Simulation summary

crystal  symmetry  system  functional  remark  result
thermal molybdenum ALD on Mo(110) with (EtC6H5)2Mo pulsed first and O3 second  -  doses: 10 Pa for 2 s then 100 Pa for 10 s, with 5 s purges, PhEt: ethylbenzene  a mean-field microkinetic model on optB88-vdW//rev-vdW-DF2 (worse than guessing on published processes)  this model missed its lab check; the model has no sink for the precursor's carbon, so any that stays limits growth; saturation is unsure, as dense layers rebuild the surface; no growth of Mo, with solid MoO2 favoured; that may be false, as this functional puts deposition too far uphill  net areal density of Mo atoms added per cycle at 100 °C 0.00 atoms/nm²
splitting of SiCl(CH3)2* into co-products SiClCH3* and CH3* on the (110) face of tungsten  -  -  harmonic transition-state theory on RPBE//rev-vdW-DF2  further bonds break past the saddle  log₁₀ of the forward rate constant k_f (s⁻¹) at 200 °C 6.8; log₁₀ of the forward rate constant k_f (s⁻¹) at 300 °C 7.9; log₁₀ of the forward rate constant k_f (s⁻¹) at 400 °C 8.6; log10 of the reverse reaction rate per site in s⁻¹ at unit coverages and 300 °C 6.9
As on Ga's site near the interface of Al2O3 on As-terminated In0.5Ga0.5As(001)  -  8.3 Å into the In0.5Ga0.5As from interface 1, the upper As-terminated (001) face of In0.5Ga0.5As against Al2O3  TASK  one site in one model; the same calculation in HSE06 missed its lab check  +2/+1 CTL relative to the In0.5Ga0.5As VBM 0.18 eV; +1/0 CTL relative to the In0.5Ga0.5As VBM 0.45 eV
an extra Be atom in amorphous InGaZnO4  -  charge +2, Fermi level at mid-gap, mean over cells' lowest sites  r2SCAN+rVV10 on r2SCAN geometries  not checked against measurements; a learned potential made the glass  formation energy with μ_Be = E(bulk Be) -5.21 eV; E_sol vs. isolated Be atom -9.09 eV
ordered Hf0.5Zr0.5O2  Pc  V(Hf), polar orthorhombic phase, Hf and Zr in alternate (001) planes, charge -2, atom: Hf with 6 O at 2.01 to 2.22 Å, 3.9 Å from the defect  PBEsol ΔSCF on r2SCAN geometries  such values missed their lab check, which had only other elements; the frozen core may make Hf's shifts 10 to 20% too large  binding-energy shift of the Hf 4f photoemission peak from its position in the defect-free material -0.14 eV
Si3N4(0001) (β phase, NH2: 6.0 nm⁻², NH: 6.0 nm⁻²)  -  Al atom (in AlClH2N; bonded to N and Cl, and to 3 N of the surface) of the adsorbed product of the step N-AlMeCl* + NH3 → N-AlCl(NH2)* + CH4 (earlier: AlMe2Cl monomer binds at N-H and loses Me as CH4), coverage 0.67 per nm²  r2SCAN on r2SCAN+rVV10 geometries  the product may have lower forms  Bader atomic charge q(Al) in the electronic ground state 2.43 e; Bader charge of Al with the core hole (hole charge included) 2.68 e; gain in QTAIM electron population of the adsorbate due to the core hole (exaggerates the charge transfer) 0.47
single F atom on a freestanding h-BN monolayer with one B vacancy  -  -  RPBE-D3(0) on r2SCAN+rVV10 geometries  r2SCAN+rVV10 missed the one such barrier measured; only between two bound sites, not for getting free; leaving the opening costs more; partly strain, at r2SCAN+rVV10's lattice constant  E_a for sheet penetration from the landing site 1.07 eV
neutral Sr atom interacting with a neutral Ba atom in vacuum  -  lowest electronic state found, spin-unrestricted  scalar-relativistic r2SCAN  spin-contaminated, so the true ground state's may differ  difference between the numbers of majority- and minority-spin electrons at 0.6 Å 0.00; difference between the numbers of majority- and minority-spin electrons at 1.5 Å 0.00; difference between the numbers of majority- and minority-spin electrons at 1.6 Å 0.00; difference between the numbers of majority- and minority-spin electrons at 2.6 Å 2; difference between the numbers of majority- and minority-spin electrons at 2.8 Å 2; difference between the numbers of majority- and minority-spin electrons at 3 Å 2
2H-WS2  P63/mmc  Y on W's site  r2SCAN+rVV10 with HSE06 band edges  a charge may not be stable; this method missed its lab check  lowest stable charge state -3 e
amorphous oxide of In and Zn in the atomic ratio 5:1  -  O atom (bonded to 3 In and 1 Zn at 2.01 to 2.27 Å), defect-free, quenched sample 1  r2SCAN meta-GGA  such values missed their lab check; a learned potential made the glass  ¹⁷O quadrupolar coupling constant C_Q -2.57 MHz; electric field gradient asymmetry parameter 0.58
H at an interstitial site in amorphous Ga-Zn oxide (Ga:Zn = 1:5 at. ratio)  -  150-atom sample no. 5, Fermi level at the conduction band minimum, against ½H2  r2SCAN meta-GGA  a learned potential made the glass; not checked against measurements; the trap may ionise in a larger cell; includes a lasting rearrangement of the glass  energy of formation at the most favourable site as a hydroxyl group with two neighbouring trapped electrons (charge -1) 0.13 eV
product complex of the gas-phase silylation Ru(acac)2(CO)2 + SiH4 → Ru(SiH3)(acac)(CO)2 + Hacac  -  singlet; Hacac: acetylacetone (enol), acac: acetylacetonate  r2SCAN-D4//ωB97X-D3(BJ)  not checked against measurements  relative enthalpy at 298 K (vs. separated reactants) -30.2 kJ mol⁻¹
bare silicon (100) with p(2×2) dimer buckling  -  one impact of a neutral 35 eV Ar atom, incident along the normal, on a line that passes 1.79 Å from Si at the top and 0.84 Å from Si 1.4 Å below the top, slab at 0 K  r2SCAN molecular dynamics  one trajectory, not a mean  final E_k(remaining atoms) at t = 517 fs 7.76 eV; increase in potential energy at the end of the 517 fs run 13.47 eV; total energy absorbed by the damping that represents the bulk at the final time of 517 fs 12.17 eV
amorphous Al2O3 with 7.2 OH per 100 Å² of surface  -  reaction O-H* + Ru(tmm)(CO)3 → O-Ru(CO)3(tmm·H)* (Ru(tmm)(CO)3 = tricarbonyl(trimethylenemethane)ruthenium) at a full inhibitor layer of (dimethylamino)trimethylsilane (bound by SiMe3(NMe2) + H* → SiC3H9* + C2H7N; 2.7 per nm²), 1.11 nm² cell, gas at 10 Pa  transition-state theory on optB88-vdW//r2SCAN+rVV10  not checked against measurements; one patch of a glass that a learned potential made; the slab has a lower form; with estimated vibrations  activation energy for reaction out of the adsorbed state from the Arrhenius equation at 250 °C 2.69 eV; decadic logarithm of the rate coefficient in s⁻¹ for reaction out of the adsorbed state at 250 °C -13.9; log10 of the reverse rate constant in s⁻¹ at 250 °C 5.5; log10(r_fwd / s⁻¹) per site at 250 °C, reverse reaction neglected -20.1
oxygen vacancy (V_O) close to the interface between amorphous ZrO2 and amorphous Al2O3  -  1.7 Å into the amorphous ZrO2 from interface 2, at a site bonded to 1 Al + 2 Zr  TASK  one site in one model; a nearby site is lower; a lower state of another sort isn't counted; includes a wider rearrangement of the stack; the carrier is trapped on other atoms nearby; not converged with the cell's size; a lower structure may be missing; the same calculation in HSE06 missed its lab check  effective correlation energy U_eff at charge state +1 0.89 eV
the gas-phase ion-pair formation e⁻ + FeCpCl(CO)2 → FeCpCl(CO)⁻ + CO⁺ + e⁻  -  -  PBE0-D3(BJ)//ωB97X-D3(BJ)  not checked against measurements; the double hybrid and the other functionals disagree; a ground state's spin is unsure  thermodynamic threshold energy at 0 K 13.11 eV
inverse perovskite Ba3PbO  -  r2SCAN structure  GGA-PBEsol  without dispersion, so weakly bound layers or chains may lie too far apart; its Fermi surface is small, so slight doping could change this greatly; it has a gap, or nearly one, in some functional, so may be no metal  ⟨v_F⟩ 3.77 ×10⁵ m/s
self-trapped holes (a peroxide at charge +2) in amorphous InGaZnO4  -  on atoms within a few Å of an O site at the top of the valence band, originally bonded to Zn at 1.97 Å, Ga at 1.99 Å, In at 2.13 Å, Zn at 2.16 Å, Fermi level at the conduction band minimum, against the perfect film  HSE06 hybrid DFT  a learned potential made the glass; not checked against measurements, and a related check on crystals missed; one site in one model  E_f (q = +2) 3.18 eV
gas-phase dissociative electron attachment e⁻ + Hf(NH2)(NMe2)2 → Hf(NMe2)2 + NH2⁻  -  -  PBE0-D3(BJ)//ωB97X-D3(BJ)  not checked against measurements  thermodynamic threshold energy at 0 K 3.79 eV
Cu2O(100) surface bearing 5.6 bridging OH groups per nm², representing the native oxide of copper  -  reaction O-H* + Ru(tmm)(CO)3 → O-Ru(CO)3(tmm·H)* (Ru(tmm)(CO)3 = tricarbonyl(trimethylenemethane)ruthenium) at a full inhibitor layer of bis(dimethylamino)dimethylsilane (bound by SiMe2(NMe2)2 + H* → SiC4H12N* + C2H7N; 1.4 per nm²), 1.43 nm² cell  optB88-vdW//r2SCAN+rVV10  not checked against measurements  saddle-point energy relative to the isolated reactants 0.72 eV; activation barrier relative to the adsorbed state 1.48 eV; increase in TS energy caused by the inhibitor, relative to the uninhibited surface, each at its best site 0.55 eV; reaction energy before product desorption, relative to the separated reactants 0.15 eV
SiO2(101) (α-cristobalite, 4.9 single silanols/nm²)  -  band of the bend of OH bonded to Si (the lower in wavenumber of 2 such; 2 modes per cell) at the reacting site after the step O-HfCl3* + N2H4 → O-HfCl2(NHNH2)* + HCl (earlier: HfCl4 binds at O-H and loses Cl as HCl), 1.6 nm² cell  GGA-PBEsol  not checked against measurements; the product may have lower forms; less sure, as it couples to atoms that were held  per-cell infrared absorption intensity for light polarized normal to the surface 47 km/mol
substrate-free ZrO2 film with a thickness of 6 cation layers, cut parallel to the (001) plane of the polar Pca21 crystal  -  polar axis c, with 1 H2O taken up on each face and 1 × (H⁺ taken off on the positive face and H⁺ added on the negative face) per 27 Å² cell  r2SCAN on r2SCAN+rVV10 geometries  not checked against measurements; rough, as the bare film leaves this phase  ΔE per cell for H2O uptake by the bare film (ΔE < 0 is favorable) -3.005 eV
pristine RuAl (110) facet  -  F atom (bonded to Al of the surface) of reacted XeF2 (split into Xe (on Ru), F (on Al) and F (on Al and Ru)), coverage 1.00 per nm²  r2SCAN+rVV10  other products may be lower  F–Al bond length to the surface 1.76 Å; Δz above the uppermost heavy atom of the adsorbate-free surface 1.5 Å
wurtzite-type AlN containing Hf at 18.8% of cation sites and charge-balancing cation vacancies at 6.25% of cation sites  -  stress-free, one quasi-random Al36Hf9N48 cell, single domain  HSE06 hybrid DFT  not checked against measurements  piezoelectric constant e33 2.89 C m⁻²; piezoelectric constant e31 -0.43 C m⁻²; piezoelectric constant e15 -0.30 C m⁻²; substrate-clamped piezoelectric coefficient (e31,f) -1.84 C m⁻²